Within DFT (r2SCAN), a (001)-oriented surface of copper aluminium disulphide (P-4m2) (terminated by a half layer of Cu over S, from the bulk band edges) is found to have an ionization potential of 4.8 eV.